DFT results

| formula | symmetry | measured | method | result |
|---|---|---|---|---|
| La4Al3In | C2/m | - | r²SCAN | mass density 5.681 g/cc; mean distance to the closest neighbouring atom 3.036 Å; a 7.895 Å; lattice parameter b 9.482 Å; cell parameter along the c axis 5.868 Å; conventional-cell β 90.41 degrees |
| Ca2SnO4 (calcium tin oxide) | I4/mmm | - | HSE06 | mass density 4.540 g/cc; mean distance to the closest neighbouring atom 2.064 Å; a 4.009 Å; cell parameter along the c axis 11.97 Å; average Ca-site bond length (9 nearest neighbors) 2.695 Å |
| Ta4RuCo4Ni | P4/mmm | - | PBEsol | mass density 13.74 g/cc; mean distance to the closest neighbouring atom 2.576 Å; a 3.074 Å; cell parameter along the c axis 14.31 Å; average Ta-site bond length (14 nearest neighbors) 2.802 Å |
| Cu | - | density 8.94 g/cm³ (ccp, 293 K), a = 3.61 Å (cubic) | PBEsol | mass density 9.290 g/cc; mean distance to the closest neighbouring atom 2.523 Å; a 3.568 Å; average Cu-site bond length (12 nearest neighbors) 2.523 Å |
| LaMg2Si2 (lanthanum magnesium silicide) | P-3m1 | - | r²SCAN | mass density 3.277 g/cc; mean distance to the closest neighbouring atom 2.796 Å; a 4.449 Å; cell parameter along the c axis 7.202 Å; average Mg-site bond length (4 nearest neighbors) 2.728 Å |
| GeC | R3m | - | HSE06 | mass density 5.928 g/cc; mean distance to the closest neighbouring atom 1.974 Å; a 3.222 Å; cell parameter along the c axis 229.4 Å; average Ge-site bond length (4 nearest neighbors) 1.975 Å |
| Y3CuSnSe7 (yttrium copper tin selenide) | P63 | density 5.8564 g/cm³ (hexagonal, calculated from X-ray cell), a = 10.127, c = 6.359 Å (hexagonal) | r²SCAN | mass density 5.666 g/cc; mean distance to the closest neighbouring atom 2.546 Å; a 10.20 Å; cell parameter along the c axis 6.514 Å; average Y-site bond length (9 nearest neighbors) 3.122 Å |
| SnAsO4F | C2/m | - | HSE06 | mass density 4.537 g/cc; mean distance to the closest neighbouring atom 1.779 Å; a 8.550 Å; lattice parameter b 6.589 Å; cell parameter along the c axis 8.273 Å; conventional-cell β 119.7 degrees |